Simulation summary

crystal  space group  system  method  average volume per atom [Å³/atom]
RbLi2BiBr3Cl3  P1  -1% biaxial strain in the (100) plane  PET-MAD-S 1.6 (machine-learned potential)  31.8
monoclinic ZnHgCdTe3  Cm, No. 8  -  PET-OMat-S (machine-learned potential)  34.1